First-principles data

With DFT-HSE06, we obtain for an adatom of Cl on free-standing monolayer 1T-SnSe2 (remark: not checked against measurements) an E^f[D^0] with Cl2(g) as the reservoir of 0.51 eV.